First-principles data

ramsdellite O$_{2}$Ti, substitutional lutetium impurity at the titanium site, substitution level 1/8 by LDA => total magnetization of the cell 0.997 Bohr magnetons, highest spin moment of any atom 0.535 Bohr magnetons